First-principles data

DFT-PBE predicts that cubic RuPb2TaO6 in No. 225 ((111) biaxial strain, ε = -3%) has a volume of 12.8 Å³/atom.
DFT-r2SCAN predicts that AlCu in P-6m2 (remark: doubtful: it includes the strain energy of another functional's geometry) has a formation energy of -0.14 eV/atom. In the lab, AlCu (η2, C2/m) shows a formation enthalpy of -39.9 kJ/mol.
B3LYP gives cubic ordered InAs0.75P0.25 in No. 215 (remark: doubtful: the run may have ended in a false, metastable or unconverged electronic or spin state) a calculated band gap of 0.00 eV.
PET-MAD-S 1.6 (machine-learned potential) predicts that Mg3S2Se in I-4m2 has a bulk modulus of 54 GPa.